Simulation summary

TaWNbRu [F-43m] / DFT-LDA / volume: 15.5 Å³ per atom